First-principles data

## Hf2ZrNiPd3As4 [No. 6]
HSE06 + spin-orbit coupling results
undoped Seebeck coefficient with scattering by density of states (300 K): -4 μV/K
undoped Seebeck coefficient with scattering by density of states (600 K): 10 μV/K
undoped Seebeck coefficient with scattering by density of states (900 K): 21 μV/K

## CuScTe2 [No. 160]
r²SCAN + spin-orbit coupling results
remark: The undoped crystal's own electrons and holes change the coefficient by 10 μV/K or more up to 10¹⁹ per cm³ at 300 K, up to 10²⁰ at 600 K and up to 10²⁰ at 900 K, and the second set's often at heavier doping and lower temperature too. Those values, of which some even have their sign reversed, hang on the overlap, and on giving electrons and holes the same relaxation time. r2SCAN can close a real gap. HSE06 gives these bands a gap of 0.40 eV
undoped Seebeck coefficient with scattering by density of states (300 K): 56 μV/K
undoped Seebeck coefficient with scattering by density of states (600 K): 65 μV/K
undoped Seebeck coefficient with scattering by density of states (900 K): 65 μV/K

## pyrite-type zinc diselenide
HSE06 + spin-orbit coupling results
undoped Seebeck coefficient with scattering by density of states (900 K): 329 μV/K

## BiInS [C2/m]
HSE06 + spin-orbit coupling results
undoped Seebeck coefficient with scattering by density of states (300 K): -566 μV/K
undoped Seebeck coefficient with scattering by density of states (600 K): -308 μV/K
undoped Seebeck coefficient with scattering by density of states (900 K): -209 μV/K